r2SCAN with a full core hole predicts that an O atom (neighbours Zn at 1.92 Å (which has 4 O), In at 2.10 Å (5 O), In at 2.11 Å (6 O)) in amorphous InZnO_x (In/Zn = 1/1) (defect-free, quenched sample 5, 1 eV broadening, energy scale calibrated to ZnO's measured peak) (remark: such values missed their lab check; a learned potential made the glass) has an onset of the O K-edge absorption (where the cross-section reaches 0.25 Mb) of 531.26 eV, a centroid of the O K-edge absorption (over 528 to 548 eV) of 538.27 eV, a peak energy of the O K-edge absorption (1st of 3 peaks) of 532.9 eV, a peak energy of the O K-edge absorption (2nd of 3 peaks) of 537.7 eV and a peak energy of the O K-edge absorption (3rd of 3 peaks) of 544.8 eV.

rev-vdW-DF2 gives AlH(CH3)2 adsorbed on the CO-precovered (6.6 nm⁻²), Al/Co-terminated CoAl(110) surface (0.91 nm² cell) (remark: this method missed its lab check on clean surfaces; an adsorbed state may be short-lived; it may split as it lands) a change in adsorption energy from the clean surface (positive if weaker) of 0.59 eV.

r2SCAN+rVV10 gives one Pd atom on a free-standing trigonal-prismatic (1H) MoSe2 monolayer with two adjacent Se top-bottom pairs missing (at its deepest site) a distance from the sheet's mid-plane of 1.99 Å, a Bader charge of Pd of -0.19 e, a Hirshfeld moment of Pd of 0.00 μB, a net spin moment of 0.0 μB, a shortest Pd-Mo distance of 2.63 Å and a shortest Pd-Se distance of 2.79 Å.

r²SCAN gives an O atom (bonded to 1 In, 1 Ga and 1 Zn; 2.91 Å from the defect) at interstitial H (charge -1; as H on metal; nearest metals Zn at 1.7 Å, In at 2.0 Å, In at 2.8 Å, Zn at 3.1 Å and Ga at 3.4 Å) in amorphous In-Ga-Zn oxide (In:Ga:Zn = 1:1:2) (remark: not checked against measurements; a learned potential made the glass; usually not the lowest form at this charge; without the cell's charged background, about 0.2 eV higher per unit of positive charge; with the core hole its sign may differ) an initial-state O 1s binding-energy shift (relative to its element's mean in the defect-free film) of -0.23 eV and an initial-state O 1s binding-energy shift (relative to the same atom without the defect) of -0.06 eV.

G0W0@ωB97X-D3(BJ)//ωB97X-D3(BJ) gives gaseous IrOF (name: fluorooxoiridium) (remark: not checked against measurements) a binding energy of occupied level 7 (counted from the highest, with levels of like energy grouped) of 31.3 eV and a binding energy of occupied level 8 (counted from the highest, with levels of like energy grouped) of 37.4 eV.

HSE gives near-interface H interstitial in HfO2/Si(001) (0.5 Å into the Si from interface 2, the lower (001) face of Si against HfO2, bonded to 1 O at charge +1, bonded to 2 Hf at charge -1) (remark: one site in one model; its depth differs with its charge; this method missed its lab check; includes rebonding) a mass-weighted displacement ΔQ between the charge states (+1/-1) of 24.8 amu^½ Å.

B3LYP-D4/C-PCM predicts that the second intermediate in the aqueous cleavage of the Si-N bond of Si(OSiH3)(NH2)2-NHSiH3 (a cluster model of silicon oxynitride) by H2PO4⁻ (3 further explicit waters, etchant at 1 mol/L, associative path; at this point: adduct) has a Si-N distance (bond to the leaving group) of 1.974 Å.

optB88-vdW//rev-vdW-DF2 predicts that N2O adsorbed on Ru(0001) precovered with 9.8 O per nm² (1.02 nm² cell) (remark: the same calculation in rev-vdW-DF2 missed its lab check on clean surfaces; an adsorbed state may be short-lived) has a change in adsorption energy from the clean surface (positive if weaker) of 0.49 eV.

PBEsol with a finer k-mesh on r2SCAN+rVV10 geometries gives a shorted capacitor of wurtzite AlN (0001) between Ru(0001) electrodes (8 cation planes thick, hcp Ru strained to fit the film, abrupt single-domain model, with 1/3 H added for each outermost cation at its top interface, polarized away from the top interface) (remark: the same calculation in HSE06 missed its lab check; sensitive to the k-mesh) an electron barrier (interface that the polarization points away from) of 2.60 eV, an electron barrier (interface that the polarization points toward) of 2.69 eV, a hole barrier (interface that the polarization points away from) of 1.62 eV and a hole barrier (interface that the polarization points toward) of 1.53 eV.

r²SCAN gives N on O's site next to Ta on Hf's site in HfZrO4 in Pc (an ordered alloy, in its lowest form at each charge) (remark: the supercell may bias an open shell's anisotropy; not checked against measurements) a lowest principal value of the elastic dipole (positive if it expands the crystal) (charge -1, Fermi level at the valence band top) of -2.2 eV, a middle principal value of the elastic dipole (positive if it expands the crystal) (charge -1, Fermi level at the valence band top) of 3.5 eV and a highest principal value of the elastic dipole (positive if it expands the crystal) (charge -1, Fermi level at the valence band top) of 4.9 eV.

HSE06//r2SCAN+rVV10 predicts that the reaction NH2(surface) + 1/2 Cl2(g) → Cl(surface) + 1/2 N2(g) + H2(g) on GaN(10-10), with one NH2 on each top Ga and one H on each top N, after replacing 4.1 NH2 per nm² by Cl (0.99 nm² cell) (remark: not checked against measurements) has a mean reaction energy (from zero up to this coverage) of -0.90 eV.

TASK on r2SCAN geometries gives heavily phosphorus-doped ZnO (P63mc, 2.78% of the zinc replaced, 1.2×10²¹ dopant atoms/cm³) (periodic array of neutral dopants, at the undoped r2SCAN lattice, site symmetry m, no spin-orbit coupling) (remark: not checked against measurements; another form is close in energy, and other methods may prefer it) a Fermi level above the conduction band edge of 0.960 eV.